Simulation summary

compound  case  functional  remark  electric quadrupole coupling constant C_Q of the O-17 nucleus [MHz]
amorphous form of InGaZnO4  O atom (bonded to 2 In, 1 Ga and 1 Zn; 3.31 Å from the defect) at an O vacancy holding two H (charge 0; as two H on metals; the missing O was bonded to 1 In, 1 Ga and 1 Zn; nearest metals Ga at 1.8 Å, Zn at 2.2 Å, In at 2.3 Å, Zn at 2.8 Å and Ga at 3.6 Å)  LAK on r2SCAN geometries  such values missed their lab check; a learned potential made the glass; includes a lasting rearrangement of the glass  3.06